Ta7Re3Ni6B2 (Amm2) by PBE => formation energy -0.45 eV atom⁻¹
Ba3Ni2TaO9 (Cm) by r2SCAN+U (remark: the magnetic order is undecided) => magnetization M 0.07 μB/atom
As4TeSeS3 (P21) by r2SCAN+D4 => formation energy -0.10 eV atom⁻¹
Ca2H(BH4)3 (P1) by PBE0 => bandgap calculated with the PBE0 hybrid functional 4.69 eV
K4Ti2Ta2O11 (R-3m) by r2SCAN => volume 14.5 Å³/atom
NiPt(CN)6 (nickel(II) hexacyanoplatinate(IV)) (Fm-3m) by r2SCAN+rVV10 => elastic shear modulus 19 GPa, elastic modulus 51 GPa
KCaBi (P4/nmm) by r2SCAN+rVV10 => mass density 3.99 g/cc, E_hull (compound itself excluded from the hull) 9 meV per atom, crystal binding energy relative to isolated atoms 2.76 eV atom⁻¹
In3AlTe6 (Cm) by r2SCAN => elastic shear modulus 8 GPa, elastic modulus 20 GPa